Calculated properties

formula	space group	system	theory	remark	result
Al	Fm-3m	randomly placed interstitial B atoms, 2.9 per 100 lattice sites, atoms at rest, averaged over directions	LDA + Kubo-Greenwood on PBEsol geometries	not checked against measurements	electrical resistivity in the T → 0 limit 6.9 micro-ohm cm; ρ_res/c (c = defect concentration) 2.4 μΩ cm per % of sites
RhAl	Pm-3m, #221	random substitution of rhodium by aluminum, 24% of Rh sites, equivalent to 11.8 per 100 total lattice sites, no thermal vibrations, isotropic average	PBEsol + Kubo-Greenwood	not checked against measurements; a cell changed shape, which a film might not allow	electrical resistivity in the T → 0 limit 95.8 micro-ohm cm; ρ_res/c (c = defect concentration) 8.1 μΩ cm per % of sites
TiAl	P4/mmm, #123	random substitution of aluminum by titanium, 24% of Al sites, equivalent to 11.8 per 100 total lattice sites, no thermal vibrations, isotropic average	LDA + Kubo-Greenwood on PBEsol geometries	not checked against measurements	electrical resistivity in the T → 0 limit 122 micro-ohm cm; ρ_res/c (c = defect concentration) 10 μΩ cm per % of sites
structurally amorphous Ir65N35	-	melt-quenched, static structure	LDA + Kubo-Greenwood on PBEsol geometries	the same calculation in r2SCAN missed its lab check on glasses; some light atoms bonded to each other; partly a metal with trapped N2 molecules; its elements have begun to separate, so it may depend on the cell's size; not fully relaxed; a learned potential made the glass	resistivity at 0 K 160 micro-ohm cm
TiSi	Pnma	randomly placed Si vacancies, 6.2 per 100 lattice sites, or 12% of the Si sites, atoms at rest, averaged over directions	PBEsol + Kubo-Greenwood	not checked against measurements; may be somewhat high, as the method gives the perfect crystal a resistivity too; the host has few or slow carriers, so it may be off severalfold	electrical resistivity in the T → 0 limit 158 micro-ohm cm; ρ_res/c (c = defect concentration) 25 μΩ cm per % of sites
ZrN	Fm-3m, #225	random substitution of zirconium by silicon, 6% of Zr sites, equivalent to 2.9 per 100 total lattice sites, no thermal vibrations, isotropic average	PBEsol + Kubo-Greenwood	not checked against measurements	electrical resistivity in the T → 0 limit 30.1 micro-ohm cm; ρ_res/c (c = defect concentration) 10 μΩ cm per % of sites
WSi2	I4/mmm, #139	random substitution of silicon by carbon, 5% of Si sites, equivalent to 3.2 per 100 total lattice sites, no thermal vibrations, isotropic average	PBEsol + Kubo-Greenwood	not checked against measurements; over 15% unsure, as the sampled cells differ; the extrapolation to zero broadening is over 20% unsure; the cells have too few levels near the Fermi level for a sure extrapolation; the host has few or slow carriers, so it may be off severalfold; many defects may have changed form on relaxing	electrical resistivity in the T → 0 limit 29.8 micro-ohm cm; ρ_res/c (c = defect concentration) 9.4 μΩ cm per % of sites
MoSi2	I4/mmm, #139	random substitution of silicon by phosphorus, 18% of Si sites, equivalent to 12.2 per 100 total lattice sites, no thermal vibrations, isotropic average	LDA + Kubo-Greenwood on PBEsol geometries	not checked against measurements; over 15% unsure, as the sampled cells differ; the extrapolation to zero broadening is over 20% unsure; the host has few or slow carriers, so it may be off severalfold	electrical resistivity in the T → 0 limit 28.0 micro-ohm cm; ρ_res/c (c = defect concentration) 2.3 μΩ cm per % of sites
RuAl	Pm-3m, #221	random substitution of aluminum by molybdenum, 12% of Al sites, equivalent to 6.1 per 100 total lattice sites, no thermal vibrations, isotropic average	LDA + Kubo-Greenwood on PBEsol geometries	not checked against measurements	electrical resistivity in the T → 0 limit 36.2 micro-ohm cm; ρ_res/c (c = defect concentration) 5.9 μΩ cm per % of sites
Rh	Fm-3m, #225	random substitution of rhodium by silicon, 12.0 defects per 100 lattice sites, static lattice, directionally averaged	r2SCAN + Kubo-Greenwood on PBEsol geometries	not checked against measurements	electrical resistivity in the T → 0 limit 45.2 micro-ohm cm; ρ_res/c (c = defect concentration) 3.8 μΩ cm per % of sites
CoSi2	Fm-3m, #225	random substitution of silicon by phosphorus, 18% of Si sites, equivalent to 12.1 per 100 total lattice sites, no thermal vibrations, isotropic average	PBEsol + Kubo-Greenwood	not checked against measurements; the extrapolation to zero broadening is over 20% unsure	electrical resistivity in the T → 0 limit 10.3 micro-ohm cm; ρ_res/c (c = defect concentration) 0.85 μΩ cm per % of sites
ZrSi2	Cmcm, #63	randomly located zirconium vacancy defects (V_Zr), 18% of Zr sites, equivalent to 5.9 per 100 total lattice sites, no thermal vibrations, isotropic average	LDA + Kubo-Greenwood on PBEsol geometries	not checked against measurements	electrical resistivity in the T → 0 limit 147 micro-ohm cm; ρ_res/c (c = defect concentration) 25 μΩ cm per % of sites